Relaxed structures from a DFT study of Hf(NEtMe)4 adsorbed on a free monolayer of WS2

They can include metastable forms and reference structures, such as a clean host or a free molecule. Learned potentials proposed many of the starting structures, and made any amorphous part.

A slab (C12H32HfN4S32W16), relaxed in r2SCAN+rVV10 with the first atom held:
97
Lattice="12.6823 0 0 -6.3411 10.9832 0 0 0 27" pbc="T T F"
S 1.585 0.915 5
S 4.755 0.915 4.999
S 7.924 0.916 4.997
S 11.097 0.915 4.998
S -0.001 3.661 5
S 3.17 3.661 5
S 6.339 3.661 5.001
S 9.51 3.661 4.997
S -1.589 6.406 4.995
S 1.585 6.405 4.997
S 4.753 6.405 4.998
S 7.924 6.407 4.995
S -3.174 9.154 4.997
S -0.004 9.154 4.994
S 3.168 9.152 4.997
S 6.339 9.153 4.998
W -0.001 1.83 6.561
W 3.171 1.832 6.561
W 6.341 1.83 6.562
W 9.511 1.83 6.559
W -1.588 4.576 6.559
W 1.584 4.576 6.562
W 4.754 4.576 6.563
W 7.926 4.577 6.56
W -3.174 7.325 6.558
W -0.001 7.322 6.555
W 3.168 7.322 6.561
W 6.338 7.321 6.558
W -4.757 10.067 6.563
W -1.589 10.066 6.561
W 1.582 10.067 6.558
W 4.752 10.068 6.56
S 1.587 0.916 8.12
S 4.755 0.913 8.123
S 7.926 0.914 8.122
S 11.096 0.914 8.124
S -0.002 3.662 8.126
S 3.169 3.661 8.127
S 6.342 3.662 8.127
S 9.511 3.659 8.122
S -1.587 6.412 8.115
S 1.582 6.408 8.123
S 4.753 6.407 8.124
S 7.924 6.411 8.12
S -0.005 9.147 8.117
S 6.336 9.15 8.119
S -3.172 9.15 8.131
S 3.166 9.153 8.124
H 0.354 10.551 10.486
H 8.573 5.187 10.601
H 0.823 0.126 10.661
H 3.575 1.65 10.708
H -2.416 5.63 10.717
H 6.393 7.369 10.688
H 1.035 8.299 10.684
H -0.48 6.36 10.766
H 7.154 9.377 10.938
H 1.898 2.047 11.084
H 5.189 0.118 11.214
H 6.503 5.672 11.152
C 9.323 5.646 11.259
C -5.284 10.333 11.401
C -0.31 10.422 11.354
C 2.873 1.83 11.526
C 6.47 6.691 11.541
N -0.757 9.045 11.481
N -3.716 6.992 11.642
C 0.389 8.162 11.569
C 0.004 6.701 11.683
H 0.885 6.078 11.845
N -3.897 10.356 11.815
H 3.197 2.722 12.068
H 9.424 4.987 12.138
H 5.562 6.788 12.141
Hf -2.696 8.723 12.082
H 0.256 10.749 12.241
H -5.967 10.485 12.255
C 7.704 7.012 12.381
H 1.015 8.452 12.432
C 2.811 0.626 12.463
H -0.68 6.524 12.521
H 7.562 8.009 12.826
H 3.785 0.497 12.95
H 7.757 6.313 13.233
H 2.097 0.842 13.275
H -0.467 8.356 14.146
N -2.506 8.76 14.117
H -4.432 9.534 14.432
H -1.641 6.239 14.842
C -1.308 8.38 14.845
C -3.611 9.088 14.998
H -4.018 8.219 15.534
C -1.404 7.031 15.557
H -1.067 9.158 15.589
H -3.302 9.823 15.758
H -0.459 6.783 16.046
H -2.182 7.035 16.322

A slab (C12H32HfN4S32W16), relaxed in r2SCAN+rVV10 with the first atom held:
97
Lattice="12.6823 0 0 -6.3411 10.9832 0 0 0 27" pbc="T T F"
S 1.585 0.915 5
S 4.756 0.917 4.99
S 7.931 0.917 4.993
S 11.101 0.917 4.997
S 0.002 3.662 4.995
S 3.172 3.664 4.993
S 6.343 3.663 4.989
S 9.516 3.663 4.99
S -1.582 6.41 4.991
S 1.589 6.41 4.992
S 4.758 6.41 4.993
S 7.929 6.412 4.99
S -3.171 9.156 4.994
S 0.005 9.157 4.993
S 3.174 9.157 4.996
S 6.344 9.156 4.997
W 7.93 4.579 6.549
W 0.002 1.833 6.56
W 3.172 1.834 6.555
W 6.344 1.831 6.552
W 9.514 1.834 6.556
W -1.583 4.58 6.554
W 1.588 4.58 6.555
W 4.759 4.579 6.554
W -3.168 7.324 6.554
W 0.004 7.326 6.553
W 3.173 7.326 6.556
W 6.344 7.325 6.556
W -4.754 10.069 6.561
W -1.583 10.069 6.554
W 1.588 10.072 6.558
W 4.758 10.07 6.559
S 1.589 0.919 8.123
S 4.757 0.915 8.11
S 7.929 0.921 8.121
S 11.098 0.917 8.121
S 0.002 3.667 8.119
S 3.173 3.665 8.118
S 6.349 3.661 8.109
S 9.509 3.666 8.117
S -1.581 6.412 8.113
S 1.587 6.41 8.118
S 4.758 6.41 8.117
S 7.93 6.407 8.116
S -3.166 9.153 8.121
S 0.002 9.156 8.119
S 3.172 9.155 8.122
S 6.343 9.152 8.123
H -1.742 4.641 10.297
H 5.132 3.016 10.543
H 6.193 0.74 10.583
H 6.598 5.106 10.57
H -3.148 6.564 10.689
H 10.202 2.277 10.823
H 3.984 1.762 11.013
H -0.743 2.525 11.026
H 4.919 5.338 11.041
H 6.091 6.66 11.235
H 8.565 0.347 11.287
C 4.892 2.287 11.32
C -1.925 4.302 11.332
C 5.953 5.57 11.331
C 10.957 2.805 11.412
C 6.025 1.303 11.519
C -3.301 6.19 11.713
N 9.448 4.735 11.768
H -1.15 4.805 11.937
N 7.27 1.903 11.956
H 8.414 6.558 12.062
C 8.24 0.851 12.211
H 4.681 2.837 12.239
H 5.712 0.542 12.257
H -2.521 6.649 12.341
H 10.896 2.459 12.448
Hf 7.84 3.771 12.631
H 9.133 1.24 12.707
N 6.304 5.094 12.654
H 7.817 0.077 12.872
H 3.634 5.93 12.86
H 5.829 6.887 13.627
C 5.632 5.806 13.724
C 4.122 5.585 13.774
H 3.889 4.526 13.902
H -2.54 4.721 14.343
H 6.496 1.508 14.394
N 8.401 3.563 14.58
H 3.684 6.135 14.609
H 6.078 5.492 14.672
H 5.707 3.036 14.803
C 9.617 4.156 15.114
C 6.369 2.252 15.182
H 10.304 3.389 15.502
C 7.703 2.83 15.623
H 9.395 4.839 15.947
H 5.869 1.775 16.026
H 8.343 2.018 16.008
H 7.535 3.505 16.479

A slab (C12H32HfN4S32W16), relaxed in r2SCAN+rVV10 with the first atom held:
97
Lattice="12.6823 0 0 -6.3411 10.9832 0 0 0 27" pbc="T T F"
S 1.585 0.915 5
S 4.754 0.912 5.004
S 7.924 0.913 5.003
S 11.095 0.913 4.999
S -0.002 3.659 5.001
S 3.17 3.657 5.002
S 6.339 3.656 5.003
S 9.509 3.658 5.002
S -1.587 6.404 5
S 1.582 6.402 5.001
S 4.754 6.403 5.001
S 7.923 6.402 5
S -0.004 9.149 5.002
S 3.166 9.148 4.998
S 6.338 9.149 4.997
S -3.173 9.151 4.997
W 0 1.827 6.563
W 3.168 1.826 6.566
W 6.339 1.827 6.567
W 9.51 1.827 6.564
W -1.589 4.574 6.563
W 1.584 4.573 6.564
W 4.755 4.573 6.564
W 7.924 4.573 6.565
W -3.174 7.32 6.56
W -0.003 7.319 6.564
W 3.168 7.317 6.561
W 6.34 7.32 6.562
W -4.76 10.067 6.558
W -1.59 10.064 6.564
W 1.582 10.064 6.563
W 4.752 10.064 6.56
S 1.583 0.908 8.132
S 4.752 0.911 8.13
S 7.927 0.91 8.129
S 11.098 0.909 8.12
S -0.004 3.66 8.123
S 3.171 3.658 8.124
S 6.339 3.658 8.129
S 9.51 3.659 8.128
S -1.591 6.406 8.127
S 1.583 6.403 8.127
S 4.754 6.406 8.127
S 7.925 6.405 8.126
S -3.182 9.149 8.119
S -0.003 9.149 8.126
S 3.167 9.146 8.121
S 6.341 9.154 8.122
H -1.834 9.549 10.428
H 4.06 10.559 10.486
H -3.336 7.744 10.637
H -1.311 2.532 10.692
H 0.902 2.644 10.71
H 6.89 8.015 10.775
H 2.409 3.529 10.946
H 5.112 9.21 10.896
H 9.847 1.693 10.994
H 4.156 0.12 11.196
C -2.279 10.023 11.316
C 4.657 10.117 11.294
C 10.7 2.176 11.475
C 1.625 2.96 11.466
C -3.783 8.192 11.541
N -3.666 9.636 11.485
C 7.458 7.736 11.666
N 12.006 0.037 11.796
H 7.397 6.651 11.772
H 10.324 3.043 12.023
N 2.18 1.807 12.141
H 1.107 3.66 12.14
H 3.952 9.822 12.088
H -1.657 9.712 12.174
Hf -5.034 10.954 12.29
C 11.421 1.221 12.423
H 4.071 2.671 12.412
H -3.192 7.798 12.387
H 6.973 8.176 12.546
H -0.462 1.784 12.935
C 3.31 2.129 12.998
H 10.718 0.914 13.215
H 3.788 1.195 13.318
H 2.53 3.91 13.98
H -2.936 10 14.11
C 2.947 2.936 14.241
N -4.956 10.479 14.272
H -4.162 7.883 14.696
H 12.139 0.147 14.783
H 2.208 2.391 14.832
H 3.829 3.108 14.862
C -3.723 9.995 14.872
C -6.019 10.649 15.241
C -3.815 8.586 15.456
H 6.314 9.697 15.662
H -3.393 10.691 15.663
H -2.836 8.256 15.809
H 0.646 0.295 16.085
H -4.503 8.542 16.3

A slab (C12H32HfN4S32W16), relaxed in r2SCAN+rVV10 with the first atom held:
97
Lattice="12.6823 0 0 -6.3411 10.9832 0 0 0 27" pbc="T T F"
S 1.585 0.915 5
S 4.758 0.914 5.002
S 7.927 0.915 5.003
S 11.096 0.916 5.001
S 0.001 3.659 5.001
S 3.17 3.661 5
S 6.343 3.661 5.003
S 9.511 3.659 5.003
S -1.585 6.406 5.001
S 1.582 6.405 5.001
S 4.755 6.404 4.997
S 7.93 6.405 5
S -3.168 9.152 5.001
S -0.001 9.152 5.003
S 3.169 9.153 4.998
S 6.342 9.15 4.997
W 0 1.829 6.564
W 3.171 1.83 6.562
W 6.342 1.831 6.564
W 9.512 1.829 6.566
W -1.585 4.573 6.562
W 1.585 4.575 6.564
W 4.755 4.575 6.563
W 7.928 4.576 6.566
W -3.169 7.322 6.564
W -0.001 7.321 6.565
W 3.169 7.322 6.559
W 6.342 7.317 6.559
W -4.754 10.066 6.56
W -1.585 10.068 6.567
W 1.585 10.067 6.564
W 4.755 10.066 6.559
S 1.587 0.914 8.123
S 4.756 0.918 8.125
S 7.926 0.914 8.129
S 11.098 0.911 8.127
S 0 3.659 8.127
S 3.171 3.659 8.127
S 6.341 3.662 8.129
S 9.512 3.66 8.129
S -1.586 6.401 8.124
S 1.586 6.407 8.127
S 4.751 6.407 8.119
S 7.93 6.409 8.127
S 6.34 9.146 8.113
S -3.172 9.152 8.132
S 0.001 9.153 8.128
S 3.172 9.151 8.125
H 6.333 6.197 10.506
H -1.592 7.96 10.466
H -1.586 10.325 10.454
H -5.468 10.056 10.592
H 6.035 7.909 10.749
H 0.394 0.708 11.044
H 5.537 10.377 11.031
H 2.772 0.719 11.078
C 6.195 6.965 11.285
C -6.105 10.627 11.285
H 4.074 6.541 11.409
H 4.278 1.538 11.501
H 8.252 5.197 11.53
C -1.868 8 11.532
C -1.916 10.373 11.507
C 3.65 0.674 11.727
H -2.416 7.078 11.75
N -2.659 9.177 11.832
C 4.931 6.644 12.08
N 7.407 7.062 12.077
H -0.929 7.98 12.108
H -0.983 10.4 12.099
C 7.941 5.759 12.426
H 5.031 5.71 12.637
H 10.717 0.51 12.741
N -5.748 10.327 12.656
H 3.31 0.762 12.762
H 4.716 7.444 12.791
Hf -4.429 8.793 12.787
H 7.215 5.133 12.966
H 8.814 5.858 13.078
H 0.318 1.28 13.403
C 0.006 0.246 13.626
C 11.164 0.192 13.684
H 4.481 10.159 13.893
H -1.878 9.214 14.39
H 10.787 0.852 14.467
H 0.42 0.002 14.61
H 6.562 6.946 14.674
N -3.847 8.559 14.732
H 6.096 8.627 14.954
C -2.505 8.849 15.205
C 6.584 7.757 15.404
H -2.023 7.955 15.63
C 8.006 8.083 15.826
H -2.515 9.614 15.996
H 8.463 7.188 16.281
H 5.988 7.455 16.267
H -4.698 8.844 16.624

The free adsorbate (C12H32HfN4), relaxed in r2SCAN+rVV10:
49
C12H32HfN4
Hf 0.044 0.185 -0.209
C -2.939 -2.839 -0.1
C -1.428 -2.634 -0.036
N -0.953 -1.485 -0.78
C -1.073 -1.617 -2.219
H -3.458 -1.952 0.271
H -3.278 -3.029 -1.119
H -3.236 -3.693 0.512
H -0.925 -3.547 -0.399
H -1.126 -2.505 1.008
H -0.582 -0.773 -2.724
H -0.588 -2.535 -2.588
H -2.113 -1.626 -2.57
C 1.208 -1.315 3.532
C 1.263 -0.035 2.702
N 0.125 0.149 1.82
C -1.119 0.411 2.523
H 1.124 -2.189 2.881
H 0.356 -1.318 4.214
H 2.112 -1.421 4.135
H 1.351 0.828 3.383
H 2.168 -0.043 2.088
H -1.466 -0.447 3.113
H -1.915 0.65 1.809
H -1.026 1.269 3.207
C 2.373 -2.193 -0.639
C 2.925 -0.844 -1.062
N 1.984 0.243 -0.871
C 2.594 1.513 -1.217
H 1.508 -2.477 -1.24
H 2.06 -2.177 0.41
H 3.135 -2.967 -0.746
H 3.842 -0.633 -0.486
H 3.243 -0.893 -2.117
H 1.903 2.342 -1.044
H 2.892 1.554 -2.275
H 3.497 1.704 -0.617
C -0.369 4.191 -1.241
C -0.689 3.109 -0.212
N -1.042 1.819 -0.783
C -2.286 1.843 -1.524
H -0.037 5.106 -0.746
H -1.247 4.439 -1.839
H 0.417 3.859 -1.922
H -1.503 3.468 0.441
H 0.181 2.973 0.446
H -2.222 2.431 -2.449
H -3.103 2.272 -0.922
H -2.581 0.829 -1.8
